First-principles data

According to r²SCAN+U+rVV10, FeSeF7 (space group C2, monoclinic) has a density of 3.51 g/cm^3 and a ΔE vs. competing phases of 10 meV/atom.
At the r²SCAN+rVV10 level, Ti2Ni3As4 (space group Pm, monoclinic) (remark: the magnetic order is undecided) shows a maximum local moment m_max of 0.22 Bohr magnetons, a Js of 0.01 T, an absolute spin polarisation at the Fermi level of 6 % and an energy of the lowest non-ferromagnetic order relative to the ferromagnetic state of 0.0 meV per magnetic atom.